First-principles data

| compound | symmetry | theory | V/N [A^3/atom] |
|---|---|---|---|
| NiCu$_{2}$Au | P2/m | EAM (force field) | 13.0 |